Calculated properties

Crystal & Case & Theory & Remark & Intensity-weighted harmonic frequency ΣI_iω_i/ΣI_i [cm⁻¹] \\
\hline
α-cristobalite SiO2(101) slab bearing 4.9 single silanols (≡Si-OH) per square nanometer of surface & band of the C-C stretch of CH bonded to two C and Hf (the lower in wavenumber of 2 such; 2 modes per cell) at the reacting site after the step O-H* + HfCp2Me2 → O-Hf(C5H5)2Me* + CH4, simulation cell of 1.6 nm² & DFT-PBEsol & such values missed their lab check in r2SCAN+rVV10; the product may have lower forms & 1139 \\